Al5V (P6_322)
functional: r2SCAN meta-GGA
net spin moment: 0.14 Bohr magnetons per atom

(101) CGa2V6 surface (I4/mmm), slab thickness = 17.6 Å
functional: SG4
vacuum work function: 4.27 eV

(010) Co2Ga3La3 surface (C2/m), slab thickness = 6.5 Å
functional: MACE-MPA-0 (machine-learned potential)
surface energy per unit area: 1.24 J m-2

(110) Co2FeNi2 surface (I4mm), slab thickness = 7.0 Å
functional: r2SCAN meta-GGA
vacuum work function: 4.53 eV

LiN4NbSc2 (Fmm2), yttrium replacing scandium (YSc), 1 of 8 replaced
functional: HSE06 hybrid DFT
calculated maximum bandgap in the neighbourhood of the Fermi energy: 1.743 eV
calculated occupied-unoccupied gap: 1.743 eV

In2Mg3Ni2 (R-3m), neutral indium monovacancy (VIn), relative to the pure elements, supercell of 28 atoms
functional: AM05
remark: doubtful: it includes the strain energy of another functional's geometry
defect formation energy: 1.99 eV

Be2CuGaTe4 (I-42m), indium replacing gallium (InGa), 1 of 4 replaced
functional: HSE06 hybrid DFT
remark: doubtful: it includes the strain energy of another functional's geometry
substitution energy E_sub: 0.18 eV

La2Mn2CGe2 (C2/m), (010) surface, 8.2 Å film
functional: HSE06 hybrid DFT
calculated bandgap: 0.00 eV